* Ba3P (P63/mcm): r2SCAN+SOC calculated electronic band gap 0.00 eV
* Al2RhRu (P4/mmm): PW91 density of states within about 0.2 eV of the Fermi energy 0.387 states/eV per atom, average Fermi velocity 5.944 10⁵ m/s
* CuAu-ordered Ga2PAs: PET-OMAD-S (machine-learned potential) lowest Γ-point phonon frequency excluding acoustic modes (imaginary reported as negative) 83.12 cm⁻¹
* NiPt2TiSi4 (Pm), ε_[010] = +2.25%, uniaxial: SCAN density of states within about 0.2 eV of the Fermi energy 0.505 states/eV per atom
* VSn4S9Se (P3m1), +2.4% biaxial strain in the (0001) plane, other dimensions held: PBE+D3(BJ) total magnetic moment per atom 0.07 μ_B/atom
* SnO2 (P42/nmc), on the lattice of ZrO2: GW (G0W0@PBEsol) calculated min. direct gap 2.099 eV [experiment: unstrained SnO2 (rutile, P42/mnm): band gap 3.6 eV (direct, low temperature)]
* AlIn2P2Sb (Imm2), ε_biax = -0.75% in the (100) plane: PET-OMAD-S (machine-learned potential) strain-induced change in total energy 0.966 meV atom⁻¹, direction-averaged in-plane stress σip (positive for tension) -0.805 GPa
* BiSbSe2Te, ultrathin sheet, biaxially strained in plane by -2%: optB86b-vdW IP 5.63 eV